{"formula": "a 2-atom Mo cluster on Si(100)-(2×1), with one NH2 and one H on each dimer, and every NH2 on the same side of the row", "case": "lowest form found, including any reaction with the surface", "xc": "HSE06+D3(BJ)//r2SCAN+rVV10", "remark": "the same calculation in r2SCAN+rVV10 missed its lab check; may include a change of the surface itself; an atom lies within the surface; includes the cost of raising sunken adatoms to the surface; it reacts with the surface, and a lower structure may well be missing", "energy gain per atom on clustering of isolated adatoms (positive if clustering is favourable) [eV]": 0.49}
{"formula": "W_5 on O-terminated TiN(111), O filling every site of the next N layer", "case": "putative global minimum, unreacted with the surface", "xc": "r2SCAN+rVV10", "remark": "this method missed its lab check; an idealized termination", "energy gain per atom on clustering of isolated adatoms (positive if clustering is favourable) [eV]": 1.26, "dissociation energy for loss of one atom as an isolated adatom [eV]": 2.04, "E/atom above the bulk metal [eV]": 3.22, "cohesive energy per atom of the adsorbed cluster, including its bonding to the surface, vs. free atoms (positive = bound) [eV]": 5.13}
{"formula": "Sb 2-atom cluster on α-cristobalite SiO₂(101) with 4.9 F per square nanometre", "case": "putative global minimum, unreacted with the surface", "xc": "DFT (PBEsol)", "remark": "the same calculation in r2SCAN+rVV10 missed its lab check", "energy gain per atom on clustering of isolated adatoms (positive if clustering is favourable) [eV]": 1.75, "dissociation energy for loss of one atom as an isolated adatom [eV]": 3.50, "cohesive energy per atom of the adsorbed cluster, including its bonding to the surface, vs. free atoms (positive = bound) [eV]": 1.78}